Calculated properties

lanthanum manganese nickel antimonide La2MnNi3Sb4 [P-4m2] by DFT-r2SCAN → formation energy -0.71 eV/atom
KNa2GdBr6 [R3] by r²SCAN+rVV10 → formation energy -1.95 eV/atom
intermetallic SrNi2Al9 [I4_1/amd] by DFT-r2SCAN → formation energy -0.34 eV/atom
cerium nickel osmium silicide Ce2Ni3OsSi4 [P-4m2] by DFT-r2SCAN → formation energy -0.82 eV/atom
intermetallic NiRh4Zn [C2/m] by DFT-r2SCAN → formation energy -0.07 eV/atom
C10H11ClO4S [P2_1] by r²SCAN+rVV10 → formation energy -0.32 eV/atom
intermetallic Pd3Bi [P6_3/mmc] by DFT-r2SCAN → formation energy -0.21 eV/atom
La6SeS5 [C2/m] by r²SCAN+rVV10 → formation energy -2.43 eV/atom